{"formula": "α-cristobalite SiO2(101) with 4.9 single Si-OH groups per nm²", "case": "reaction O-Ru(C5H5)* + H2O → O-Ru(OH)* + CpH (co-reactant's ligand exchange; following O-H* + RuCp2 → O-Ru(C5H5)* + CpH; the grafted Ru is bonded to one O and one OH of the surface), 1.63 nm² cell", "xc": "RPBE//r2SCAN+rVV10", "remark": "not checked against measurements", "adsorption energy before reaction, E(adsorbed) − E(separated) [eV]": -0.50, "E(separated products) − E(separated reactants) [eV]": 2.32, "reaction energy to the adsorbed product state, referenced to the separated reactants, before desorption [eV]": 0.34, "energy required to desorb the gaseous product [eV]": 1.98}
{"formula": "Si(100)-(2×1) passivated with one Cl per dimer atom (two per dimer)", "case": "etch step (*Si)SiCl3 + Cl(g) → *Si• + SiCl4(g) (Cl• breaking the last Si-Si back bond; once the site has reacted with 2 Cl2; Ge in place of one of the site's Si neighbours), 1.18 nm² cell", "xc": "HSE06-D3(BJ)//r2SCAN+rVV10 with a ωB97M-V cluster correction", "remark": "not checked against measurements; includes the strain of a crowded layer; without the halogen atom's spin-orbit coupling", "E_ads of the reactant prior to reaction (more negative = stronger binding) [eV]": -0.24}